DFT results

At the DFT-PBEsol level, orthorhombic SrCuO2 (uniaxial [001] strain of -1.2%) shows a density of states within about 0.2 eV of the Fermi level of 0.171 states/eV per atom, an energy relative to the unstrained cell of 1.330 meV/atom and a uniaxial stress, positive in tension of -2.329 GPa.